Computed values

## Na4AgAu (I422)
DFT-r2SCAN results
net magnetization: 0.00 Bohr magnetons per atom

## Co2P (Fm-3m), (111) surface, no spin
DFT-r2SCAN results
surface energy σ: 2.13 J/m²

## Zn2CoMn9N12 (P-3m1)
DFT-r2SCAN results
bulk modulus: 225 GPa

## ScMg3B8 (P6/mmm)
a learned potential, Reuss's bound at 300 K, on a structure that the potential relaxed and DFT didn't results
MLFF Reuss bound on the bulk modulus at T = 300 K: 153.5 GPa

## La2Sc2O (P4/mmm)
DFT-r2SCAN results
formation enthalpy: -1.28 eV atom⁻¹

## MgZnTe2 (P3m1)
DFT-HSE06 results
calculated bandgap energy: 2.29 eV

## Zn3ZrTi2N6 (Cc)
r²SCANh results
calculated smallest valence-to-conduction band separation at the same k-point: 3.35 eV
calculated electronic band gap Eg with SOC included: 3.21 eV
density ρ: 5.29 g/cm^3
decomposition energy (negative if stable): 17 meV/atom

## Aurivillius-phase SrBi2Ta2O9 (Cmc2_1)
DFT-HSE06 results
net magnetization: 0.00 Bohr magnetons per atom